Formula & Symmetry & Case & Method & Remark & Result \\
\hline
Ir3La2NiP4 & P-4m2 & neutral lanthanum-site vacancy (VLa), 40-atom host supercell & DFT-PBEsol & - & density of states within about 0.4 eV of the Fermi level 0.548 states/eV per atom \\
AgF (10-10) & P63/mmc & thickness t = 5.3 Å & DFT-HSE06 & doubtful: it includes the strain energy of another functional's geometry & surface energy 0.30 J/m² \\
As2Li9Sb & Immm & - & DFT-PBEsol & doubtful & static dielectric constant 22.1 \\
Al4CrHf (001) & Pmma & thickness t = 13.1 Å & HSE12 & doubtful: it includes the strain energy of another functional's geometry & surface energy 0.70 J/m² \\
Al4AsGaP4 & I-4 & substitutional silicon impurity at the phosphorus site (SiP), 1/16 substitution & DFT-HSE06 & - & calculated widest gap near the Fermi level 1.934 eV; calculated gap between filled and empty levels 0.000 eV \\
Ca4IrO6 & R-3c & - & DFT-HSE06 & doubtful: the cell's symmetry or starting geometry may have kept it from a lower structure & calculated widest gap near the Fermi level 2.706 eV \\
Co7Mo2Nb3W & R3m & - & DFT-PBEsol & doubtful: the average over energy may be far from the value at the Fermi level itself, and can even change the other way & density of states within about 0.4 eV of the Fermi level 1.240 states/eV per atom \\
AgBaSbSr & F-43m & neutral silver-on-strontium antisite defect (AgSr), pure-element reservoirs, 32-atom supercell & SevenNet-0 (machine-learned potential) & - & formation energy 1.88 eV \\
Hf5Se7Te3 & Cm & neutral tellurium self-interstitial (Te(i)), pure-element reservoirs, 30-atom supercell & r2SCAN+rVV10 & - & formation energy 2.29 eV \\
Ag2CoO6TeZn & C2 & - & r2SCAN+rVV10 & - & net magnetic moment 0.27 μB per atom \\
Bi2MnNiO6 & P21/c & neutral fluorine interstitial (F(i)), pure-element reservoirs, 40-atom supercell & optPBE-vdW & doubtful: it includes the strain energy of another functional's geometry & formation energy 0.80 eV \\
YV2Pd9 & P4/mmm & neutral Y-on-V antisite, 24-atom cell & DFT-PBEsol & doubtful: the run may have ended in a false, metastable or unconverged electronic or spin state & spin polarisation near the Fermi level 39.38 %; net spin moment of the cell 1.633 μB \\
LaSiZn & P63/mmc & neutral silicon self-interstitial (Si(i)), 36-atom host supercell & DFT-r2SCAN & - & density of states within about 0.4 eV of the Fermi level 0.462 states/eV per atom \\
SiZr2 & I4/mcm & substitutional tin impurity at the silicon site (SnSi), 1/8 substitution & DFT-HSE06 & - & density of states within about 0.4 eV of the Fermi level 0.390 states/eV per atom \\
AlMg2Y3 & P-3m1 & substitutional cadmium impurity at the magnesium site (CdMg), 1/12 substitution & DFT-PBEsol & - & density of states within about 0.4 eV of the Fermi level 0.865 states/eV per atom \\
S2Se6TaW3 & Pmm2 & neutral tungsten-site vacancy (VW) (site 2 of 3), pure-element reservoirs, 24-atom supercell & vdW-DF2 & doubtful: it includes the strain energy of another functional's geometry & formation energy 2.99 eV \\
SrLaCoH6 & F-43m & (110) surface, 10.3 Å film & DFT-PBEsol & - & work function 2.88 eV \\
AlCNb2 MAX phase & - & substitutional strontium impurity at the niobium site (SrNb), 1/16 substitution & DFT-PBEsol & - & substitution energy 3.83 eV \\
SrMg2In9 & P4/mmm & Au substituting for Mg, 1 in 8 & DFT-HSE06 & - & substitution energy 0.12 eV \\
Li4O5U & I4/m & - & sX-LDA & - & calculated smallest direct gap 3.841 eV \\
SnSi3Ge4 & Fmm2 & In substituting for Sn, 1 in 4 & DFT (LDA) & doubtful: it includes the strain energy of another functional's geometry & substitution energy 0.44 eV \\
Al2GaO6Sc (10-10) & P-3m1 & thickness t = 5.4 Å & DFT-PBEsol & - & electron affinity 4.21 eV \\
Mo3Nb (110) & Fm-3m & thickness t = 8.9 Å & r2SCAN+D3(BJ)-ATM & - & work function 4.53 eV \\
Ge5S3Se3 & Cm & - & DFT-r2SCAN & - & density of states within about 0.4 eV of the Fermi level 0.351 states/eV per atom \\
HgMgSeTe3Zn2 & Pm & - & DFT (LDA) & doubtful: it includes the strain energy of another functional's geometry & energy of mixing from MgZn3SeTe3 and MgHg3SeTe3 in the Pmm2 structure 3.834 meV/atom \\
ZnMn2Te4 & I41/amd & - & PBEsol+DMFT & - & largest lasting moment of a d shell in the paramagnet 3.892 μB; largest instantaneous moment of a d shell 4.003 μB \\
PdV8 & I4/mmm & - & MACE-MPA-0 (machine-learned potential) & - & elastic constant C44 44.79 GPa; highest zone-centre vibration of the computed cell 264.0 cm⁻¹; Poisson's ratio (Hill average) 0.376; longitudinal speed of sound in a polycrystal 6.020 km/s; transverse speed of sound in a polycrystal 2.682 km/s; elastic Debye temperature 378.4 K \\
Hf2SSe5Sn & P3m1 & substitutional zirconium impurity at the tin site (ZrSn), 1/4 substitution & rVV10 & - & substitution energy -2.54 eV \\
N4SnY2Zn & Pm & - & DFT-HSE06 & - & calculated band gap 1.14 eV \\
GaAl3As4 & R3m & neutral As vacancy (site 8 of 8), 48-atom cell, from the pure elements & WC & doubtful: it includes the strain energy of another functional's geometry & formation energy 3.70 eV \\
MoPt8 & I4/mmm & - & DFT-r2SCAN & - & volume 15.3 Å³ per atom \\
Cr2GaKO8 & C2/m & neutral oxygen-site vacancy (VO) (site 1 of 3), 36-atom host supercell & DFT-HSE06 & doubtful: differences from other cells or methods may come from unequal k-meshes, smearings or other settings & largest spin moment on one atom 1.506 μB \\